DFT results

| Compound | Symmetry | Case | Theory | Unit-cell parameter a [Å] | Unit-cell parameter c [Å] | Doped-site bond distance d<sub>avg</sub>, averaged over the 2 nearest neighbours [Å] | Atomic volume change ΔΩ/Ω<sub>0</sub> [%] |
|---|---|---|---|---|---|---|---|
| ScRh<sub>2</sub>CoC | No. 123 | point defect Ni<sub>Co</sub>, 1/6 substitution | DFT-PBEsol | 4.061 | 3.762 | 1.905 | 0.239 |